Simulation summary

DFT-PBEsol run on manganese iron boride MnFe7B4 (Cmm2, no. 35) finished: a-axis length = 4.134 Å, lattice parameter b = 7.083 Å, c lattice constant = 7.044 Å, ρ_calc = 7.875 g/cm3, nearest-neighbor distance averaged over all atoms = 2.111 Å, minimum first-shell coordination distance d_min of Mn = 2.140 Å